Calculated properties

[PBEsol ΔSCF on r2SCAN+rVV10 geometries] (-111)-oriented monoclinic HfO2 with a hydroxylated surface holding 2.3 terminal OH, 2.3 bridged OH and 2.3 H2O per square nanometre, Mg atom (in C5H5Mg; bonded to 5 C, and to 3 O of the surface) of the adsorbed product of the step O-H* + MgCp2 → O-Mg(C5H5)* + CpH, adsorbate coverage of 0.76 per nm² (remark: not checked against measurements; the product may have lower forms): core-level shift ΔEB of Mg 2p3/2 referenced to Mg bonded to 10 C in isolated Cp2Mg molecules = -1.74 eV